PBEsol run on CsKSnF6 (space group P3m1) (remark: doubtful: the cell and its end members may not have kept one structure) finished: excess enthalpy over a mechanical mixture of P-3m1 K2SnF6 and P-3m1 Cs2SnF6 = 13.10 meV/atom
PBEsol run on AuAg4Al (space group Cmmm), (010) surface, 6.3 Å film (remark: doubtful: the k-mesh, or the interpolation on it, may be too coarse) finished: density of states within about 0.2 eV of the Fermi energy = 0.401 states/eV per atom
r2SCAN-L run on trigonal HfZrTiTe6 (space group P3m1, no. 156), Bi_Hf center, 1 in 4 (remark: doubtful: it includes the strain energy of another functional's geometry) finished: substitutional energy = 2.99 eV
MS1 run on tetragonal LaPd4Pt2Sb (space group P-4m2, no. 115) finished: density of states within about 0.4 eV of the Fermi energy = 0.385 states/eV per atom
TM run on Ta6Mo (space group I4/mmm), Sn substituting for Ta (site 2 of 3), 1 in 30 finished: density of states within about 0.4 eV of the Fermi energy = 1.051 states/eV per atom
PBEsol run on Au2AgAl (space group P4/mmm) (remark: doubtful) finished: ⟨vF⟩ = 9.779 10⁵ m/s
PBEsol run on MgSc3Zn, (010) thin film, about 10 Å thick ({001} on the underlying tetragonal axes), with Lu for the outermost Sc finished: vacuum work function = 3.33 eV
r2SCAN run on hexagonal Sc2AuAl3(10-10) surface (space group P6_3/mmc, no. 194), 4.6 Å film finished: average nearest-neighbor distance = 2.756 angstrom, extent of the slab's atomic coordinates along the surface normal = 3.574 angstrom, smallest interatomic separation = 2.563 angstrom
r2SCAN0 run on monoclinic BaAgI3 (space group C2/m, no. 12), V_I⁰ center (next to 2 Ag), 30-atom cell finished: calculated largest energy gap near the Fermi level = 2.945 eV, calculated HOMO-LUMO gap = 1.074 eV, largest on-site spin moment = 0.120 μ_B
BLYP run on hexagonal BaMnCO3F2 (space group P6_3/m, no. 176), Cl_O center, 1 in 18 (remark: doubtful: it includes the strain energy of another functional's geometry) finished: substitutional energy = 4.39 eV
LDA run on tetragonal LaPdNiSb2(100) surface (space group P4/nmm, no. 129), 9.1 Å film (remark: doubtful: it includes the strain energy of another functional's geometry) finished: E_surf = 1.07 J m⁻²
HSE06 run on tetragonal GaAl2AsSb2(100) surface (space group I-4m2, no. 119), 6.4 Å film finished: ionization potential (IP) = 5.18 eV
r2SCAN+D3(BJ) run on KTiS2 (space group R3m), (11-20) surface, 7.1 Å film finished: E_surf = 0.53 J m⁻²
PBEsol run on tetragonal HfTiSb (space group P4/nmm, no. 129) finished: density of states within about 0.4 eV of the Fermi energy = 0.648 states/eV per atom
r2SCAN+SOC run on rhombohedral ZnInAsSe (space group R3m, no. 160) finished: effective mass of electrons = 0.06 mₑ
optB88-vdW run on trigonal ordered GaAs0.875Sb0.125 (space group P3m1, no. 156) finished: calculated HOMO-LUMO gap = 0.000 eV